We ran r2SCAN+rVV10 on HfTeSe [P21/m] and found that its calculated E_gap is 0.00 eV.